DFT results

HSE06 predicts that the (100) surface plane of AlCuZn2 in Pmmn, No. 59 (4.3 Å thick film) has a computed band-gap energy of 0.00 eV. LDA predicts that the (10-10) surface plane of Al3CuNi2Y3 in P-62m, No. 189 (18.1 Å thick film) has a computed band-gap energy of 0.00 eV. HSE06 predicts that the (10-10) surface plane of AlCu2 in P-3m1, No. 164 (3.6 Å thick film) has a computed band-gap energy of 0.00 eV. HSE06 predicts that the (100) surface plane of BiMgRb in P4/nmm, No. 129 (7.4 Å thick film) has a computed band-gap energy of 0.78 eV. HISS gives AuRhZr in I4mm, No. 107 a computed band-gap energy of 0.00 eV. HSE06 gives the (010) surface plane of CuO3Y in Pbcm, No. 57 (12.1 Å thick film) a computed band-gap energy of 1.98 eV. HSE06+D3(BJ) predicts that Ga6SSe5 in Cm, No. 8 has a computed band-gap energy of 1.97 eV. DD-PBE0 gives Al4MgO8Zn in Amm2, No. 38 a computed band-gap energy of 7.08 eV. HSE06 predicts that the (110) surface plane of K3NbO2S2 in Fmm2, No. 42 (10.3 Å thick film) has a computed band-gap energy of 3.68 eV. PBEsol gives Fe2Mn2NiPd3 in F222, No. 22 a computed band-gap energy of 0.00 eV. HSE06 gives Ge2O6Ti in C222, No. 21 a computed band-gap energy of 5.93 eV. r2SCAN+rVV10 gives the (100) surface plane of AsIn2P in Pca21, No. 29 (10.9 Å thick film) a computed band-gap energy of 0.78 eV. HSE06 predicts that TaVCuPtPd12 in Immm has a computed band-gap energy of 0.00 eV. r2SCAN predicts that the (10-10) surface plane of AgSc6Zr2 in P-62m, No. 189 (21.8 Å thick film) has a computed band-gap energy of 0.00 eV. HISS gives the (100) surface of Au3Ag5 in I-4m2 (6.1 Å film) a computed band-gap energy of 0.00 eV. HSE06 predicts that the (100) surface plane of AlZn7 in I4/mmm, No. 139 (9.7 Å thick film) has a computed band-gap energy of 0.00 eV. optB88-vdW predicts that Au8Sb in I4/mmm, No. 139 has a computed band-gap energy of 0.00 eV. GW (G0W0 from r2SCAN) gives a free-standing 2D crystal of STeW in R3m, No. 160 (4-layer slab) a computed band-gap energy of 0.90 eV. HISS predicts that the (010) surface of TlCdBr3 in Pnma (4.1 Å film) has a computed band-gap energy of 5.08 eV. PBEsol gives AuCoCuSn3 in P-3m1, No. 164 a computed band-gap energy of 0.00 eV. HSE06 predicts that the (11-20) surface plane of C2SbSc4Te in P-6m2, No. 187 (3.4 Å thick film) has a computed band-gap energy of 0.00 eV. PBEsol predicts that CdHgSe8Zn6 in Cm, No. 8 has a computed band-gap energy of 0.47 eV. r2SCAN+rVV10+SOC gives the (11-20) surface plane of C3HfNbV in P3m1, No. 156 (9.4 Å thick film) a computed band-gap energy of 0.00 eV. HSEsol gives the (100) surface plane of BLiMgN2 in I-4m2, No. 119 (3.8 Å thick film) a computed band-gap energy of 3.63 eV.